Simulation summary

With r²SCAN, we obtain for cadmium selenite [#14] a calculated density of 5.03 g/cc, a signed distance to the hull of all other phases (positive above) of -54 meV atom⁻¹ and an E_coh of 3.54 eV per atom.